Crystal & Symmetry & Theory & Remark & E$_{form}$ [eV/atom] & experiment \\
\hline
ordered Pb$_{2}$SnTe$_{1.5}$Se$_{1.5}$ & C2/m & PBEsol & - & -0.40 & - \\
Mn$_{2}$FePb & P4/mmm & PBEsol & - & 0.44 & - \\
Br6Tl2W & Fm-3m & r2SCAN & - & -0.83 & - \\
TaMo3Ni2Co2 & Fmm2 & HSE06 & - & 0.23 & - \\
Al2Ga2N3As & P3m1 & HSE06 & doubtful: it includes the strain energy of another functional's geometry & -0.58 & - \\
RuCo$_{2}$Al$_{3}$ & P4/mmm & PBEsol & - & -0.62 & - \\
C$_{5}$H$_{13}$Cl$_{3}$N$_{2}$Cd & P2$_{1}$ & optB88-vdW & doubtful: it includes the strain energy of another functional's geometry & -0.46 & - \\
ordered Hg$_{0.5}$Cd$_{0.5}$Se$_{0.5}$Te$_{0.5}$ & P3m1 & HSE06 & doubtful: it includes the strain energy of another functional's geometry & -0.45 & - \\
PCl$_{5}$ & P4/nmm & PET-MAD-S 1.6 (machine-learned potential) & doubtful: it includes the strain energy of another functional's geometry & -0.69 & PCl5 (P4/n): formation enthalpy -106 kcal/mol (relative to white phosphorus) \\
MgAuF$_{5}$ & P$\bar{1}$ & PET-MAD-S 1.6 (machine-learned potential) & - & -2.31 & - \\
TbCuC$_{2}$ & Amm2 & SevenNet-0 (machine-learned potential) & - & -0.12 & - \\
TeAs$_{2}$ & P$\bar{3}$m1 & SCAN+rVV10 & - & 0.04 & - \\
Pd2NiIn4 & R-3m & SevenNet-l3i5 (machine-learned potential) & - & -0.27 & - \\
ordered ScAl$_{3}$As$_{0.5}$P$_{1.5}$ & Amm2 & TM & doubtful: it includes the strain energy of another functional's geometry & -0.34 & - \\
La$_{2}$NSeF & C2/m & PET-MAD-S 1.6 (machine-learned potential) & - & -2.74 & - \\
ordered VPdGe$_{0.5}$Si$_{0.5}$ & Pmc2$_{1}$ & r2SCAN & - & -0.45 & - \\
AuBi$_{3}$O$_{6}$ & P2/m & WC & - & -0.99 & - \\
UO3 & P212121 & LAK & doubtful: it includes the strain energy of another functional's geometry & -3.43 & UO3 (orthorhombic): formation enthalpy -1223.8 kJ/mol (298 K) \\
Cr$_{3}$P$_{2}$ & P4/mbm & TM & doubtful: it includes the strain energy of another functional's geometry & -0.31 & - \\
Rb$_{2}$Sn$_{2}$AsBi & P3m1 & PBEsol+D3(BJ) & - & -0.32 & - \\
Ag7In3 & C2/m & vdW-DF2 & doubtful: it includes the strain energy of another functional's geometry & 0.16 & - \\
La$_{2}$C$_{2}$N$_{4}$ClF & Pm & vdW-DF-C09 & doubtful: it includes the strain energy of another functional's geometry & -1.71 & - \\
YP & Pm-3m & PBEsol & - & -1.16 & YP (NaCl type, Fm-3m): formation enthalpy -73.7 kcal/mol, or -1.6 eV/atom \\
Hf4CrC2N3 & I4mm & OFR2 & not the ground state; doubtful: the cell isn't fully relaxed & -1.33 & - \\
LiZrPdGa & P$\bar{4}$3m & HSE06 & doubtful: it includes the strain energy of another functional's geometry & -0.61 & - \\
FeCo$_{2}$Ir$_{2}$ZnGa$_{2}$ & Imma & PBEsol & - & -0.25 & - \\
AgIn$_{6}$Sb & P4/mmm & MACE-MPA-0 (machine-learned potential) & doubtful: it relaxed to a cell whose proportions differ from the given one's by over 8% & 0.04 & - \\
Mn4Ni & I4/m & PBEsol & - & 0.00 & - \\
Pt$_{2}$Ge & P6$_{3}$/mmc & PET-OMat-S (machine-learned potential) & - & -0.25 & - \\
BaSbO$_{3}$ & C2/m & LDA & doubtful: it includes the strain energy of another functional's geometry & -2.36 & - \\
VRh$_{2}$Ga & I4/mmm & RPA@PBEsol & doubtful: it includes the strain energy of another functional's geometry & -0.62 & - \\
CaV$_{3}$O$_{8}$ & P2$_{1}$/m & PBEsol & - & -2.55 & - \\